DFT results

compound, system, theory, remark, result
CH3NNH adsorbed on Pt(111), -, rev-vdW-DF2, -, "shortest N-Pt distance (adsorbate N, surface Pt) 1.99 Å; r(C–H) within the adsorbate 1.10 Å; r(C–N) within the adsorbate 1.46 Å; internal N-N bond length of the adsorbate 1.28 Å; r(N–H) within the adsorbate 1.03 Å"
non-crystalline Al₂O₃ with 7.2 surface OH groups per square nanometer, "Mo(CO)6 adsorbed on a full inhibitor layer of ethanol (bound by EtOH + OH* → C2H5O* + H2O; 5.4 per nm²), surface cell area 1.11 nm², p = 10 Pa", transition-state theory on rev-vdW-DF2//r²SCAN+rVV10, not checked against measurements; one patch of a glass that a learned potential made; the slab has a lower form; with estimated vibrations, "log₁₀ of the equilibrium fractional surface coverage of the undissociated molecule at 250 °C, reactions excluded -8.8"
"amorphous mixed oxide of indium, gallium and zinc in the atomic proportions 1:2:1", "O atom (bonded to 3 In and 1 Zn; 3.26 Å from the defect) at an O vacancy (charge 0; the missing O was bonded to 1 In, 2 Ga and 1 Zn; nearest metals Ga at 1.6 Å, In at 1.7 Å, Ga at 2.5 Å, Zn at 2.6 Å and In at 3.8 Å)", HSE06 on r²SCAN geometries, such values missed their lab check; a learned potential made the glass, C_Q(¹⁷O) -3.67 MHz
reaction CNH2* → NH2* + C* on Si-terminated HfSi(210) (axes b < c < a), -, harmonic transition-state theory on RPBE//rev-vdW-DF2, -, lg(k_fwd/s⁻¹) at 200 °C -0.1; lg(k_fwd/s⁻¹) at 300 °C 2.5; lg(k_fwd/s⁻¹) at 400 °C 4.3
"amorphous mixed oxide of indium, gallium and zinc in the atomic proportions 1:3:2", H on metal at an O vacancy holding two H (charge +2), HSE06 on r²SCAN geometries, "such values missed their lab check, which had only other elements; a learned potential made the glass; some sites include a lasting rearrangement of the glass", mean magnitude of the ²H quadrupolar coupling constant C_Q over 6 sites 0.070 MHz; smallest absolute ²H quadrupole coupling constant C_Q among 6 sites 0.033 MHz; ²H C_Q magnitude (max. of 6 sites) 0.106 MHz; spread (1 s.d.) in the absolute value of the nuclear quadrupole coupling constant C_Q of ²H among 6 sites 0.025 MHz
isolated system of one neutral phosphorus atom and one neutral palladium atom, "lowest electronic state found, interaction energy divided by the bare nuclear Coulomb repulsion", scalar-relativistic r²SCAN, not checked against measurements, screening function at r = 0.25 Å 0.188; screening function at r = 0.3 Å 0.149; screening function at r = 0.35 Å 0.121; screening function at r = 0.4 Å 0.0977; screening function at r = 0.45 Å 0.0785; screening function at r = 0.5 Å 0.0640
amorphous InGaZnO4, "In atom (neighbours O at 2.13, 2.13, 2.18, 2.21 and 2.21 Å; H at 2.44 Å; nearest metal Zn at 3.13 Å; 1.96 Å from the defect) at an O vacancy holding one H (charge 0; as H on metal; the missing O was bonded to 3 In and 1 Ga; nearest metals Ga at 1.7 Å, In at 2.0 Å, In at 2.3 Å, In at 2.5 Å and Ga at 3.4 Å)", HSE06 on r²SCAN geometries, a learned potential made the glass; this form is never the stable one in HSE06, atomic s spin population ρs in the PAW sphere 0.009 electrons; p-orbital spin population in the atom's PAW sphere 0.005 electrons; d spin density integrated over the atom's PAW sphere 0.001 electrons
single manganese adatom on a bare GaN(101̄0) surface, no chemical reaction with the support, rev-vdW-DF2, the same calculation in r2SCAN+rVV10 missed its lab check, "−E_ads, relative to the free atom (positive for stable adsorption) 2.33 eV"
the gas-phase reaction SiH2(NEt2)2 + NH3 → SiH(NH2)(NEt2)2 + H2, -, transition-state theory on CCSD(T)//PBE0-D3(BJ), not checked against measurements; the barrier from the reactants' complex may be much higher, base-10 logarithm of the per-molecule reaction rate in s⁻¹ at 200 °C and p(co-reactant) = 100 Pa -15.0; base-10 logarithm of the per-molecule reaction rate in s⁻¹ at 300 °C and p(co-reactant) = 100 Pa -12.1; base-10 logarithm of the per-molecule reaction rate in s⁻¹ at 400 °C and p(co-reactant) = 100 Pa -10.1
gas-phase dissociative electron attachment e⁻ + Ru(allyl)I(CO)2 → Ru(allyl)(CO)2 + I⁻, -, r²SCAN-D4//ωB97X-D3(BJ), not checked against measurements, reaction threshold energy from thermochemistry at 0 K -0.75 eV
SiFI₂(a) → SiFI(a) + I(a) on the (110) face of CsCl-prototype RuSi terminated by both Ru and Si, -, rev-vdW-DF2, -, "TS Si···I distance (bond cleavage) 3.60 Å; rigid-slab imaginary frequency at the first-order saddle point, given as a positive number 44 1/cm; net charge on the adsorbate at the saddle point (Bader partitioning) 0.02 e; ZPE correction to the forward barrier -0.01 eV"
"SiO₂/4H-SiC (polar faces, model 2)", Si atom (bonded to 4 C at 1.80 to 1.91 Å; 1.8 Å from the defect's centre; 1.4 Å into the 4H-SiC from the interface at the C face (000-1) of 4H-SiC) at a C dangling bond (backed by three Si) (charge -1; 0.8 Å into the 4H-SiC from the interface at the C face (000-1) of 4H-SiC) in a stack, HSE06 ΔSCF, atoms' shifts narrowly missed their lab check; one small model of the interface; the frozen core made Si's shifts 12% too large in test molecules, Si 2p binding energy shift with respect to the same atom without the defect -0.95 eV